ClCsO3(11-20) surface (R3m) (thickness t = 12.7 Å) was studied in PBEsol, where its surface energy equals 0.14 J/m2.

Within PBEsol, As2SSc6(010) surface (C2/m) (thickness t = 3.7 Å) is found to have a surface energy of 1.40 J/m2.